formula & space group & method & remark & formation energy [eV per atom] & measured \\
\hline
Pb2Ge3Se5 & R-3m & PET-MAD-S 1.6 (machine-learned potential) & - & -0.33 & - \\
stibnite antimony(III) sulfide & - & PBEsol+D3 & doubtful: it includes the strain energy of another functional's geometry & -0.46 & formation enthalpy -35.7 kcal/mol (291 K) \\